Calculations on a surface Hf atom (bonded to 6 O, and to N of the adsorbate; 1.5 Å below the adsorbate-free surface's top heavy atom) beside the adsorbed product of the step O-H* + O-Hf(NMe2)3* → (O)2Hf(NMe2)2* + HNMe2 (earlier: Hf(NMe2)4 binds at O-H and loses NMe2 as HNMe2) on hydroxylated monoclinic HfO2(-111), with 2.3 terminal OH and 2.3 bridging OH per nm² (coverage 0.76 per nm²) with HSE06 ΔSCF on r²SCAN+rVV10 geometries (remark: its lab check passed, but had no case like this; its calibration, in a metal, may not carry over; the product may have lower forms; less sure for a transition metal in a compound) yield a Hf 4f7/2 BE (vs. E_vac of the adsorbate-free surface, one-point calibration to experiment) of 21.25 eV.